Computed values

amorphous SiO2 with 4.1 OH per nm², reaction [C6H5O3P]H* + HfCl4 → [C6H5O3P]HfCl3* + HCl at a full inhibitor layer of phenylphosphonic acid (bound by PhPO3H2 + OH* → PC6H6O3* + H2O; 3.4 per nm²), less one molecule per cell,, 1.45 nm² cell, gas at 10 Pa
functional: transition-state theory on rev-vdW-DF2//r2SCAN+rVV10
remark: not checked against measurements; from a constrained structure, not a true saddle; one patch of a glass that a learned potential made; the constraint may raise the top; the products lie above the transition state; the slab has a lower form; with estimated vibrations
Arrhenius activation energy of the reaction from the adsorbed state (250 °C): 0.40 eV
log10 of the rate constant of the reaction from the adsorbed state in s⁻¹ (250 °C): 9.3
log10 of the reaction probability per collision (250 °C): 0.0

W (110), bare, reaction C11H19O2* + H2 → Hthd + H* at a full inhibitor layer of 2,2,6,6-tetramethyl-3,5-heptanedione (enol) (bound by Hthd → C11H19O2* + ½ H2; 1.3 per nm²), at a gas pressure of 10 Pa, in a 1.48 nm² simulation cell
functional: transition-state theory on rev-vdW-DF2//r2SCAN+rVV10
remark: r2SCAN+rVV10 missed its lab check on layers' densities and losses
log10 of the net rate per site in s⁻¹, ignoring competing reactions (150 °C): -26.8
log10 of the net rate per site in s⁻¹, ignoring competing reactions (250 °C): -17.8
log10 of the net rate per site in s⁻¹, ignoring competing reactions (350 °C): -12.3
log10 of the net rate per site in s⁻¹, ignoring competing reactions (450 °C): -9.2